| compound | space group | functional | result |
|---|---|---|---|
| SrCaAgAs | F-43m | r2SCAN | density 4.942 g/cm³; mean distance to the nearest neighbour 3.236 Å; lattice constant a 7.473 Å; mean distance from the As site to its 8 nearest neighbours 3.236 Å |
| RhCoP | P4/nmm | PBEsol | elastic constant C33 498.5 GPa; elastic constant C44 73.37 GPa; Poisson's ratio (Hill average) 0.340; longitudinal speed of sound in a polycrystal 6.475 km/s; transverse speed of sound in a polycrystal 3.191 km/s; elastic Debye temperature 471.2 K |
| ScZrRu2 | P4/mmm | OFR2 | formation energy -0.65 eV per atom |
| CuHfNiPt | #47 | HSE03 | density of states within about 0.2 eV of the Fermi level 0.541 states/eV per atom; mean Fermi velocity 4.013 10⁵ m/s |